DFT-r2SCAN predicts that MnRh2Ti3 (P4/mmm) has a volume per atom of 14 Å³ per atom.